Computed values

With PBEsol+SOC, we obtain for Fe2PrSiGe (Cmcm) a density of states within about 0.2 eV of the Fermi energy of 1.383 states/eV per atom, a largest atomic spin magnetic moment of 1.782 Bohr magnetons and a maximum on-site orbital magnetic moment (absolute value) of 1.276 Bohr magnetons.
With MS1, we obtain for Ni3ZnY2 (R-3m) a density of states within about 0.2 eV of the Fermi energy of 0.659 states/eV per atom.
With DFT (LDA), we obtain for PdMoHf2 (Fm-3m) a density of states within about 0.2 eV of the Fermi energy of 0.388 states/eV per atom, a mean carrier speed at the Fermi energy of 4.883 10⁵ m/s, a Hill shear modulus of 80.04 GPa, a Young's modulus (Voigt–Reuss–Hill average) of 210.6 GPa, an elastic stiffness c11 of 303.8 GPa and an elastic stiffness c12 of 133.5 GPa.
With revTPSS, we obtain for ZnRuBaGe2 (I-4m2) a density of states within about 0.2 eV of the Fermi energy of 0.595 states/eV per atom.
With DFT-PBEsol, we obtain for TaCu (Cmmm) (on the lattice of TaAl) a density of states within about 0.2 eV of the Fermi energy of 0.896 states/eV per atom, a mean carrier speed at the Fermi energy of 5.079 10⁵ m/s, a direction-averaged ω_p of 6.676 eV and a bulk resistivity × MFP, directional mean of 6.506 10⁻¹⁶ Ω m².
With hybrid DFT (HSE06), we obtain for In3Zr (I4/mmm) (+2.4% biaxial strain in the (001) plane, other dimensions held) a density of states within about 0.2 eV of the Fermi energy of 0.339 states/eV per atom, a mean carrier speed at the Fermi energy of 7.051 10⁵ m/s, a strain energy per atom of 16.26 meV per atom and a mean in-plane stress σ_∥ (positive = tensile) of 4.620 GPa.
With DFT-PBEsol, we obtain for Au3Ir (Pm-3m) (on the lattice of IrPd3) (remark: doubtful) a density of states within about 0.2 eV of the Fermi energy of 0.746 states/eV per atom.
Calculations on ZnAg3 (I4/mmm) with DFT-PBEsol yield a density of states within about 0.2 eV of the Fermi energy of 0.272 states/eV per atom and a mean carrier speed at the Fermi energy of 13.28 10⁵ m/s.
Calculations on InRh4TiMg2 (P4/mmm) with DFT (r2SCAN) (remark: doubtful: the average over energy may be far from the value at the Fermi level itself, and can even change the other way) yield a density of states within about 0.2 eV of the Fermi energy of 0.222 states/eV per atom.
Calculations on Au5Ti (Cmmm) with r²SCAN+rVV10 yield a density of states within about 0.2 eV of the Fermi energy of 0.546 states/eV per atom, a spin polarisation near the Fermi level of 26.50 % and a largest atomic spin magnetic moment of 0.786 Bohr magnetons.
Calculations on omega-Nb (+3% uniaxial strain along [1-100]) with hybrid DFT (HSE06) yield a density of states within about 0.2 eV of the Fermi energy of 0.860 states/eV per atom, a mean carrier speed at the Fermi energy of 5.384 10⁵ m/s, a strain energy per atom of 10.29 meV per atom and a longitudinal stress in uniaxial tension (+) or compression (−) of 5.684 GPa.
With SOGGA, we obtain for As3BN4 (P-43m) (on the lattice of In3BN4) a density of states within about 0.2 eV of the Fermi energy of 0.563 states/eV per atom.
Calculations on Rh3Ti2Mg (P4/mmm) with r²SCAN+SOC yield a density of states within about 0.2 eV of the Fermi energy of 0.696 states/eV per atom.
With DFT-PBEsol, we obtain for D019 Ti3In (P63/mmc) a density of states within about 0.2 eV of the Fermi energy of 0.950 states/eV per atom.
With hybrid DFT (HSE06), we obtain for InB3Sb2As2 (Amm2) (-4.5% biaxial strain in the (001) plane, other dimensions held) a density of states within about 0.2 eV of the Fermi energy of 0.150 states/eV per atom, a strain energy per atom of 55.30 meV per atom and a mean in-plane stress σ_∥ (positive = tensile) of -11.33 GPa.
Calculations on Ag2SrGeP (I4mm) with DFT (LDA) yield a density of states within about 0.2 eV of the Fermi energy of 0.209 states/eV per atom.